Computed values

[transition-state theory on optB88-vdW//r2SCAN+rVV10] amorphous Si3N4 with 4.3 NH2 and 4.3 NH per nm², reaction N-H* + Ru(EtCp)(NC4H4) → N-Ru(EtCp)* + pyrrole (Ru(EtCp)(NC4H4) = (ethylcyclopentadienyl)(pyrrolyl)ruthenium) at a full inhibitor layer of acetic acid (bound by AcOH + NH2* → C2H3O2* + NH3; 4.3 per nm²), less one molecule per cell,, 1.16 nm² cell, gas at 10 Pa (remark: not checked against measurements; its edge-sharing tetrahedra may be unusually reactive; one patch of a glass that a learned potential made; the slab has a lower form; with estimated vibrations): Arrhenius activation energy of the surface reaction starting from the adsorbed state at 250 °C = 1.95 eV, log10 of the surface reaction rate constant relative to the adsorbed state, k in s⁻¹, T = 250 °C = -6.6, base-10 logarithm of the reverse rate coefficient in s⁻¹ at 250 °C = 12.9, Arrhenius desorption energy E_des of the gaseous product, T = 250 °C = 1.02 eV, log10 k_des (k_des in s⁻¹) for the gaseous product at 250 °C = 8.8, log10 of the reactive sticking coefficient at 250 °C = -17.7
[transition-state theory on rev-vdW-DF2//r2SCAN+rVV10] pristine Mo(110), reaction SiMe3(NHSiMe3) → SiMe3* + NHSiMe3* (SiMe3(NHSiMe3) = hexamethyldisilazane), cell footprint 1.12 nm², gas pressure set to 10 Pa (remark: this method missed its lab check on sticking probabilities; from a constrained structure, not a true saddle; with estimated vibrations): Arrhenius activation energy of the surface reaction starting from the adsorbed state at 250 °C = 0.10 eV, log10 of the surface reaction rate constant relative to the adsorbed state, k in s⁻¹, T = 250 °C = 12.6, base-10 logarithm of the reverse rate coefficient in s⁻¹ at 250 °C = -0.6, log10 of forward reaction events per site per second at 250 °C, disregarding the reverse reaction = 4.2
[transition-state theory on r2SCAN+rVV10] bare Si₀.₅Ge₀.₅(100) in the p(2×2) buckled-dimer reconstruction, reaction B2H6 → B2H5* + H*, cell footprint 1.22 nm², gas pressure set to 10 Pa (remark: this method missed its lab check on sticking probabilities; a lower path may exist; one random arrangement of the alloy; other bonds change too): Arrhenius activation energy of the surface reaction starting from the adsorbed state at 250 °C = 0.10 eV, log10 of the first-order pre-exponential factor for reaction of the adsorbed species in s⁻¹ at 250 °C = 11.6, log10 of the surface reaction rate constant relative to the adsorbed state, k in s⁻¹, T = 250 °C = 10.7, base-10 logarithm of the reverse rate coefficient in s⁻¹ at 250 °C = 1.3, log10 of forward reaction events per site per second at 250 °C, disregarding the reverse reaction = 3.2
[transition-state theory on HSE06-D3(BJ)//r2SCAN+rVV10] amorphous SiO₂ surface bearing 4.1 OH groups per nm², reaction O-H* + Ru(acac)2(CO)2 → O-Ru(acac)(CO)2* + Hacac (Ru(acac)2(CO)2 = bis(acetylacetonato)dicarbonylruthenium) at a full inhibitor layer of (dimethylamino)trimethylsilane (bound by SiMe3(NMe2) + H* → SiC3H9* + C2H7N; 2.8 per nm²), less one molecule per cell,, cell footprint 1.45 nm², gas pressure set to 10 Pa (remark: not checked against measurements; crowded by its periodic images; from a constrained structure, not a true saddle; one patch of a glass that a learned potential made; the slab has a lower form; the top may be a constrained point on the way into the layer; with estimated vibrations): Arrhenius activation energy of the surface reaction starting from the adsorbed state at 250 °C = 1.61 eV, log10 of the surface reaction rate constant relative to the adsorbed state, k in s⁻¹, T = 250 °C = -4.4
[transition-state theory on rev-vdW-DF2//r2SCAN+rVV10] pristine Ru(0001), reaction RuCp2 → C10H9Ru* + H* (by C-H scission; RuCp2 = bis(cyclopentadienyl)ruthenium) at a full inhibitor layer of ethanol (bound by EtOH → C2H5O* + ½ H2; 5.7 per nm²), less one molecule per cell,, cell footprint 1.57 nm², gas pressure set to 10 Pa (remark: not checked against measurements; from a constrained structure, not a true saddle; the inhibitors move aside, over an unknown barrier; the top may be a constrained point on the way into the layer; with estimated vibrations): Arrhenius activation energy of the surface reaction starting from the adsorbed state at 250 °C = 0.42 eV, log10 of the surface reaction rate constant relative to the adsorbed state, k in s⁻¹, T = 250 °C = 8.0, base-10 logarithm of the reverse rate coefficient in s⁻¹ at 250 °C = 11.7, log10 of the reactive sticking coefficient at 250 °C = -4.1
[transition-state theory on ωB97M-V//r2SCAN+rVV10] amorphous Al₂O₃ surface bearing 7.2 OH groups per nm², reaction OH* + phenol → OPh* + H2O, cell footprint 1.11 nm², gas pressure set to 10 Pa (remark: r2SCAN+rVV10 missed its lab check on sticking probabilities; includes a surface proton's move; one patch of a glass that a learned potential made; the slab has a lower form): Arrhenius activation energy of the surface reaction starting from the adsorbed state at 250 °C = 0.79 eV, log10 of the surface reaction rate constant relative to the adsorbed state, k in s⁻¹, T = 250 °C = 5.0
[transition-state theory on optB88-vdW//r2SCAN+rVV10] amorphous Ta₂O₅ surface bearing 4.7 OH groups per nm², reaction Ru(tmm)(CO)3 → Ru(tmm)(CO)2* + CO (Ru(tmm)(CO)3 = tricarbonyl(trimethylenemethane)ruthenium) at a full inhibitor layer of butanethiol (bound by BuSH + OH* → C4H9S* + H2O; 3.1 per nm²), cell footprint 1.27 nm², gas pressure set to 10 Pa (remark: not checked against measurements; from a constrained structure, not a true saddle; one patch of a glass that a learned potential made; the slab has a lower form; with estimated vibrations): Arrhenius activation energy of the surface reaction starting from the adsorbed state at 250 °C = 1.70 eV, log10 of the surface reaction rate constant relative to the adsorbed state, k in s⁻¹, T = 250 °C = -3.6, base-10 logarithm of the reverse rate coefficient in s⁻¹ at 250 °C = 12.2, log10 of the reactive sticking coefficient at 250 °C = -14.1
[transition-state theory on r2SCAN+rVV10] pristine Cu(111), reaction benzotriazole → C6H4N3* + H* (by N-H scission), cell footprint 0.88 nm², gas pressure set to 10 Pa (remark: this method missed its lab check on sticking probabilities): Arrhenius activation energy of the surface reaction starting from the adsorbed state at 250 °C = 0.59 eV, log10 of the first-order pre-exponential factor for reaction of the adsorbed species in s⁻¹ at 250 °C = 13.1, log10 of the surface reaction rate constant relative to the adsorbed state, k in s⁻¹, T = 250 °C = 7.4, base-10 logarithm of the reverse rate coefficient in s⁻¹ at 250 °C = 3.8, log10 of the reactive sticking coefficient at 250 °C = -0.5
[transition-state theory on rev-vdW-DF2//r2SCAN+rVV10] pristine Co(0001), reaction Ru(EtCp)2 → Ru(EtCp)* + EtCp* (Ru(EtCp)2 = bis(ethylcyclopentadienyl)ruthenium), cell footprint 0.84 nm², gas pressure set to 10 Pa (remark: this method missed its lab check on sticking probabilities; a higher saddle may lie on the way; a lower, reacted state exists; crowded by its periodic images): Arrhenius activation energy of the surface reaction starting from the adsorbed state at 250 °C = 0.58 eV, log10 of the surface reaction rate constant relative to the adsorbed state, k in s⁻¹, T = 250 °C = 6.8, base-10 logarithm of the reverse rate coefficient in s⁻¹ at 250 °C = -2.2, log10 of forward reaction events per site per second at 250 °C, disregarding the reverse reaction = 3.0
[transition-state theory on rev-vdW-DF2//r2SCAN+rVV10] TiN (100), bare, reaction TiCl4 → TiCl3* + Cl*, cell footprint 1.16 nm², gas pressure set to 10 Pa (remark: this method missed its lab check on sticking probabilities; a structure isn't fully relaxed; the path was followed in a higher electronic state): Arrhenius activation energy of the surface reaction starting from the adsorbed state at 250 °C = 1.22 eV, log10 of the surface reaction rate constant relative to the adsorbed state, k in s⁻¹, T = 250 °C = 1.6, base-10 logarithm of the reverse rate coefficient in s⁻¹ at 250 °C = 10.8, log10 of forward reaction events per site per second at 250 °C, disregarding the reverse reaction = 1.6
[transition-state theory on r2SCAN+rVV10] a-WO₃ surface (4.1 OH nm⁻²) representing the native oxide of tungsten, reaction O-H* + MoOCl4 → O-MoOCl3* + HCl, cell footprint 1.46 nm², gas pressure set to 10 Pa (remark: this method missed its lab check on sticking probabilities; a lower path may exist; one patch of a glass that a learned potential made; the saddle may be that of another motion): Arrhenius activation energy of the surface reaction starting from the adsorbed state at 250 °C = 0.81 eV, log10 of the first-order pre-exponential factor for reaction of the adsorbed species in s⁻¹ at 250 °C = 13.2, log10 of the surface reaction rate constant relative to the adsorbed state, k in s⁻¹, T = 250 °C = 5.3, base-10 logarithm of the reverse rate coefficient in s⁻¹ at 250 °C = 7.6, log10 of the reactive sticking coefficient at 250 °C = -3.4
[transition-state theory on HSE06-D3(BJ)//r2SCAN+rVV10] amorphous TiO₂ surface bearing 4.1 OH groups per nm², reaction C4H9S* + H2 → BuSH + H* at a full inhibitor layer of butanethiol (bound by BuSH + OH* → C4H9S* + H2O; 2.7 per nm²), cell footprint 1.46 nm², gas pressure set to 10 Pa (remark: r2SCAN+rVV10 missed its lab check on layers' densities and losses; one patch of a glass that a learned potential made): Arrhenius activation energy of the surface reaction starting from the adsorbed state at 250 °C = 0.87 eV, log10 of the surface reaction rate constant relative to the adsorbed state, k in s⁻¹, T = 250 °C = 1.6, base-10 logarithm of the reverse rate coefficient in s⁻¹ at 250 °C = 10.9, Arrhenius desorption energy E_des of the gaseous product, T = 250 °C = 1.09 eV, log10 k_des (k_des in s⁻¹) for the gaseous product at 250 °C = 7.2, log10 of the reactive sticking coefficient at 250 °C = -14.7
[transition-state theory on optB88-vdW//r2SCAN+rVV10] amorphous InGaZnO₄ surface bearing 6.9 OH groups per nm², reaction O-[C3H9Si]* + MoO2Cl2 → O-MoO2Cl* + [C3H9Si]Cl at a full inhibitor layer of (dimethylamino)trimethylsilane (bound by SiMe3(NMe2) + H* → SiC3H9* + C2H7N; 3.4 per nm²), cell footprint 1.16 nm², gas pressure set to 10 Pa (remark: not checked against measurements; one patch of a glass that a learned potential made; the slab has a lower form; with estimated vibrations): Arrhenius activation energy of the surface reaction starting from the adsorbed state at 400 °C = 2.07 eV, log10 of the surface reaction rate constant relative to the adsorbed state, k in s⁻¹, T = 400 °C = -5.2, base-10 logarithm of the reverse rate coefficient in s⁻¹ at 400 °C = 10.2, log10 of the reactive sticking coefficient at 400 °C = -19.7
[transition-state theory on rev-vdW-DF2//r2SCAN+rVV10] wurtzite CoO(0001) with 5.7 bridging OH per nm² (a model of cobalt's native oxide), reaction Ru(tmm)(CO)3 → C7H5O3Ru* + H* (by C-H scission, and then H2O leaves to the gas; Ru(tmm)(CO)3 = tricarbonyl(trimethylenemethane)ruthenium) at a full inhibitor layer of acetylacetone (enol) (bound by Hacac + OH* → C5H7O2* + H2O; 2.8 per nm²), less one molecule per cell,, 1.40 nm² cell, gas at 10 Pa (remark: not checked against measurements; an unconfirmed saddle; other bonds change too; this method nearly closes the oxide's gap; with estimated vibrations): Arrhenius activation energy of the surface reaction starting from the adsorbed state at 250 °C = 0.55 eV, log10 of the surface reaction rate constant relative to the adsorbed state, k in s⁻¹, T = 250 °C = 7.3, base-10 logarithm of the reverse rate coefficient in s⁻¹ at 250 °C = 11.7, log10 of the reactive sticking coefficient at 250 °C = -8.1
[transition-state theory on optB88-vdW//r2SCAN+rVV10] amorphous HfO2 with 6.7 OH per nm², reaction O-H* + HfCl4 → O-HfCl3* + HCl at a full inhibitor layer of butylamine (bound by BuNH2 + OH* → C4H10N* + H2O; 4.2 per nm²), less one molecule per cell,, 1.19 nm² cell, gas at 10 Pa (remark: not checked against measurements; an unconfirmed saddle; one patch of a glass that a learned potential made; with estimated vibrations): Arrhenius activation energy of the surface reaction starting from the adsorbed state at 250 °C = 1.00 eV, log10 of the surface reaction rate constant relative to the adsorbed state, k in s⁻¹, T = 250 °C = 3.5, base-10 logarithm of the reverse rate coefficient in s⁻¹ at 250 °C = 11.8, log10 of the reactive sticking coefficient at 250 °C = 0.0